{"formula": "wurtzite CdS", "sg": "P63mc", "case": "(11-20) surface, 6.3 Å film", "xc": "DFT (PBE)", "γ_surf [J m⁻²]": 0.35}
{"formula": "ordered Na0.5Li0.5NbO3", "sg": "#146", "case": "substitutional Mg on the Li site (Mg_Li), site fraction 1/4", "xc": "MACE-MPA-0 (machine-learned potential)", "energy of substitution [eV]": -1.36}
{"formula": "ordered W0.5Mo0.5N", "sg": "#194", "case": "neutral N vacancy (V_N), 32-atom supercell, referenced to the pure elements", "xc": "DFT (PBEsol)", "defect formation energy [eV]": 1.38}
{"formula": "Be3ZnO3Se", "sg": "#6", "xc": "HSE06@PBE", "calculated widest DOS gap near the Fermi level E_F [eV]": 1.297, "calculated energy of the lowest unoccupied state relative to the highest occupied state [eV]": 1.297}